Simulation summary

## isolated neutral Ti–Re atom pair, lowest state found, impact parameter b = 0, vs. E<sub>cm</sub>
scalar-relativistic CCSD(T) results
remark: not checked against measurements; lacks spin-orbit coupling, which matters here; a point of its curve is missing
distance of closest approach (at 1 eV): 1.583 Å
distance of closest approach (at 3 eV): 1.531 Å

## an isolated pair of neutral Re and Os atoms, lowest electronic state found, head-on collision, by centre-of-mass energy
scalar-relativistic MP2 results
remark: not checked against measurements; lacks spin-orbit coupling, which matters here; far from CCSD(T), as second order isn't enough
distance of closest approach (at 10 eV): 1.553 Å
distance of closest approach (at 30 eV): 1.413 Å